Calculated properties

Q: What does MACE-MPA-0 (machine-learned potential) give for VInAs in C2, no. 5 (remark: doubtful: it relaxed to a cell whose proportions differ from the given one's by over 8%)?
A: The ΔEf is 0.05 eV per atom.

Q: What does r²SCAN give for W2MoGe3Si3 in I4mm?
A: The ΔEf is -0.14 eV per atom.

Q: What does PET-OMat-S (machine-learned potential) give for LaYRu6Si4 in Pmmm?
A: The ΔEf is -0.64 eV per atom.

Task: estimate the GGA-PBE result for ordered Hg₀.₅Zn₀.₅O in P3m1, no. 156.
Answer: ΔEf -0.76 eV per atom

Task: estimate the r²SCAN result for Mg2SeTe in Pmn21.
Answer: ΔEf -1.25 eV per atom

Q: What does GGA-PBEsol give for Li₂AgBi in Fm3̄m, no. 225?
A: The ΔEf is -0.35 eV per atom.

Task: estimate the PET-MAD-S 1.6 (machine-learned potential) result for Hf₂Mo₂CN₃ in P6̄m2, no. 187.
Answer: ΔEf -0.88 eV per atom

Task: estimate the LAK result for ordered Sc₀.₇₅In₀.₂₅N in C2/m, no. 12 (C2/m site ordering, fraction of unlike pairs = 46%) (remark: doubtful: it includes the strain energy of another functional's geometry).
Answer: ΔEf -1.53 eV per atom

Q: What does MACE-MPA-0 (machine-learned potential) give for fluorite IrO₂ in Fm3̄m, no. 225?
A: The ΔEf is -0.57 eV per atom.
In the lab, IrO2 (P42/mnm) shows a formation enthalpy of -0.8343 eV/atom (298 K).

Task: estimate the r²SCAN result for LiAg₃ in I4/mmm, no. 139.
Answer: ΔEf -0.13 eV per atom

Q: What does SevenNet-0 (machine-learned potential) give for ordered Cd₀.₅Zn₀.₅S₀.₇₅Se₀.₂₅ in P3m1, no. 156?
A: The ΔEf is -0.68 eV per atom.

Q: What does GGA-PBE give for TiSiO₄ in F4̄3m, no. 216?
A: The ΔEf is -2.92 eV per atom.

Q: What does GGA-PBE give for RhCu in P3m1, no. 156 (remark: doubtful: it includes the strain energy of another functional's geometry)?
A: The ΔEf is 0.07 eV per atom.

Q: What does PET-MAD-S 1.6 (machine-learned potential) give for Ag₃In in P6̄m2, no. 187?
A: The ΔEf is 0.04 eV per atom.

Q: What does GGA-PBEsol give for ordered PdSi₀.₂₅Ge₀.₇₅ in Pm, no. 6?
A: The ΔEf is -0.53 eV per atom.

Task: estimate the GGA-PBE result for V₁₁CoB₈ in P2/m, no. 10.
Answer: ΔEf -0.70 eV per atom